When SnGe5C6 (space group P31m) is calculated with LDA, the excess enthalpy over a mechanical mixture of P63mc SnC and P63mc GeC is 19.00 meV atom⁻¹, the G_Hill is 156.4 GPa, the E_Hill is 367.1 GPa, the maximum phonon frequency at Γ (simulation cell) is 767.6 1/cm, the Poisson's ratio (Hill) is 0.174 and the Vickers hardness H_V from an empirical formula is 23.61 GPa.